Calculated properties

silver bismuth fluoride AgBiF4 (I41md, No. 109) by DFT (r2SCAN) => lattice parameter along the a axis 7.660 Å, c-axis length 7.487 Å
hafnium vanadium gallium nitride HfV3Ga2N2 (P3m1, No. 156), O atom occupying a N lattice site (next to 3 Hf and 3 V), 1 in every 8 substituted by DFT-PBEsol => lattice parameter along the a axis 2.978 Å, c-axis length 12.86 Å, ⟨dNN⟩ (dopant site, 6-fold coordination) 2.137 Å, ΔV/V (per-atom volumes) 0.087 %
Ni2GeO4 (Fd-3m, No. 227), Se atom occupying a Ge lattice site, 1 in every 8 substituted by DFT (r2SCAN) => lattice parameter along the a axis 8.254 Å, ⟨dNN⟩ (dopant site, 4-fold coordination) 1.948 Å, ΔV/V (per-atom volumes) 1.166 %
silver gallium selenide AgGaSe2 (P-4m2, No. 115) by DFT (r2SCAN) => lattice parameter along the a axis 3.953 Å, c-axis length 6.347 Å
Sb6Se4Te5 (C2/m, No. 12), Cl atom occupying a Se lattice site (3-fold site), 1 in every 12 substituted by rVV10 => lattice parameter along the a axis 20.19 Å, cell parameter along the b axis 4.326 Å, c-axis length 14.05 Å, ⟨dNN⟩ (dopant site, 3-fold coordination) 3.048 Å, ΔV/V (per-atom volumes) 0.919 %
potassium mercury aluminum sulfide KHg2AlS4 (I222, No. 23) by hybrid DFT (HSE06) => lattice parameter along the a axis 6.415 Å, cell parameter along the b axis 7.590 Å, c-axis length 8.835 Å, theoretical density 4.598 g/cm³, ⟨dNN⟩ 2.432 Å, minimum interatomic distance 2.270 Å
4H-NbSe2, O atom occupying a Se lattice site (site 3 of 4), 1 in every 24 substituted by r²SCAN+D3(BJ) => lattice parameter along the a axis 3.435 Å, c-axis length 25.38 Å, ⟨dNN⟩ (dopant site, 3-fold coordination) 2.083 Å, ΔV/V (per-atom volumes) -0.858 %
ZnO2 (Pa-3), Pb substituting for Zn, 1 in 16 by hybrid DFT (HSE06) => lattice parameter along the a axis 4.946 Å, ⟨dNN⟩ (dopant site, 6-fold coordination) 2.432 Å, ΔV/V (per-atom volumes) 3.744 %